Calculated properties

PBE0-D3(BJ)//ωB97X-D3(BJ) predicts that electron-induced dipolar dissociation (DD) of an isolated AgO molecule into Ag⁺ and O⁻ (remark: not checked against measurements) has a thermodynamic threshold (T = 0 K) of 8.18 eV. ωB97M-V//ωB97X-D3(BJ) gives the gas-phase dissociative ionization e⁻ + WF6(PMe3) → WF6 + PMe3⁺ + 2 e⁻ (remark: not checked against measurements) a thermodynamic threshold (T = 0 K) of 8.43 eV. B2GP-PLYP-D3(BJ)//ωB97X-D3(BJ) gives the production of NH2⁻ plus Se(NH2) by dissociative attachment of a free electron to vapor-phase Se(NH2)2 (remark: not checked against measurements) a thermodynamic threshold (T = 0 K) of 1.59 eV. ωB97M-V//ωB97X-D3(BJ) gives the gas-phase dissociative electron attachment e⁻ + BMe2(iPr) → BMe2⁻ + iPr (remark: not checked against measurements) a thermodynamic threshold (T = 0 K) of 4.07 eV.